Simulation summary

With vdW-DF-cx, we obtain for In2 Rh1 [P4/mmm] a V/N of 21.3 Å^3/atom. Calculations on Ti2CrCo [P4/mmm] with WC (remark: doubtful: it includes the strain energy of another functional's geometry) yield a ΔEf of -0.23 eV atom⁻¹.